Calculated properties

HSE06-D3(BJ)//r²SCAN+rVV10 predicts that the etch step (*O)SiF(CH3)2 + HF(g) + NH3(g) → *OH + NH3(g) + SiF2(CH3)2(g) (HF breaking the last Si-O back bond, with NH3 as the proton's relay) on α-cristobalite SiO2(101) with 4.9 single silanols per nm² (1.63 nm² cell) has a calculated band gap of the thin slab before the reaction step, including surface states of 7.29 eV, a highest occupied level of the slab relative to the vacuum level before reaction of -8.41 eV, an E_LUMO − E_vac of the slab before reaction of -1.11 eV, a calculated HOMO–LUMO gap of the thin slab after the step (including surface states, any gaseous product removed) of 7.77 eV, an E_HOMO − E_vac of the slab (after the step, any gaseous product desorbed) of -9.22 eV and a slab LUMO energy vs. vacuum after reaction, with any gas-phase product removed of -1.46 eV.